Simulation summary

At the optB88-vdW level, a freestanding sheet of monoclinic S4SnTa (space group P2/m) (thickness 1 layer) shows an electronic density of states near the Fermi level (within about 0.2 eV) of 0.412 states/eV per atom.
According to PBEsol, the (100) surface of Ni2TlS2 (space group I4/mmm) (3.7 Å film) has an electronic density of states near the Fermi level (within about 0.2 eV) of 0.663 states/eV per atom.
According to PBE, rhombohedral Cu2GaSr (space group R-3m) has an electronic density of states near the Fermi level (within about 0.2 eV) of 0.489 states/eV per atom and an average Fermi velocity of 6.142 10⁵ m/s.
At the PBEsol level, a (100) film of TiSi (about 11 Å thick, with Zr for the outermost Ti) (remark: doubtful) shows an electronic density of states near the Fermi level (within about 0.2 eV) of 0.574 states/eV per atom.
At the LDA level, the (001) surface of MgCuAl2 (space group Cmcm) (14.2 Å film) shows an electronic density of states near the Fermi level (within about 0.2 eV) of 0.354 states/eV per atom.
According to PBE, rhombohedral CuZn(10-10) surface (space group R-3m) (thickness t = 5.3 Å) (remark: doubtful) has an electronic density of states near the Fermi level (within about 0.2 eV) of 0.345 states/eV per atom.
According to r2SCAN, rhombohedral COSc2(10-10) surface (space group R-3m) (thickness t = 4.6 Å) has an electronic density of states near the Fermi level (within about 0.2 eV) of 0.334 states/eV per atom.
At the PBE level, rhombohedral LaSb2Y(11-20) surface (space group R-3m) (thickness t = 9.0 Å) (remark: doubtful) shows an electronic density of states near the Fermi level (within about 0.2 eV) of 0.240 states/eV per atom.
According to PW91, tetragonal C2HfZr(110) surface (space group P4/mmm) (thickness t = 7.0 Å) has an electronic density of states near the Fermi level (within about 0.2 eV) of 0.195 states/eV per atom.
According to rev-vdW-DF2, the (11-20) surface of AlVC2 (space group P3m1) (5.1 Å film) has an electronic density of states near the Fermi level (within about 0.2 eV) of 0.383 states/eV per atom.
According to PBE, trigonal Ag2CuIn(11-20) surface (space group P3m1) (thickness t = 7.4 Å) (remark: doubtful) has an electronic density of states near the Fermi level (within about 0.2 eV) of 0.357 states/eV per atom.
According to PBE, orthorhombic CN2Ti3(001) surface (space group Immm) (thickness t = 4.5 Å) has an electronic density of states near the Fermi level (within about 0.2 eV) of 0.320 states/eV per atom.
According to PBE, a thin film exposing the (001) face of AuCuSn (~13 Å thick ({001} of the parent tetragonal lattice), outermost Sn replaced by Sb) (remark: doubtful) has an electronic density of states near the Fermi level (within about 0.2 eV) of 0.399 states/eV per atom.
According to revPBE, a thin film exposing the (001) face of CoFeNi (approximately 12 Å thick, indexed in the unit cell of the ordered structure) has an electronic density of states near the Fermi level (within about 0.2 eV) of 0.903 states/eV per atom, an electron spin polarization in an energy window around EF of -66.67 % and a maximum local spin moment of 2.870 Bohr magnetons.
At the RPBE level, trigonal Co2Rh(10-10) surface (space group P-3m1) (thickness t = 11.3 Å) shows an electronic density of states near the Fermi level (within about 0.2 eV) of 1.294 states/eV per atom, an electron spin polarization in an energy window around EF of -51.02 % and a maximum local spin moment of 1.955 Bohr magnetons.
At the PBEsol level, the (100) surface of PtNiAl2 (space group I4/mmm) (4.1 Å film) shows an electronic density of states near the Fermi level (within about 0.2 eV) of 0.577 states/eV per atom.